| compound | symmetry | theory | absorption of a small sphere in water (400 to 700 nm) [μm²/μm³] | absorption of a small sphere in water (700 to 1350 nm) [μm²/μm³] |
|---|---|---|---|---|
| Y₃Cu₂Ga₄ | C2/m, no. 12 | r²SCAN | 20 | 5.4 |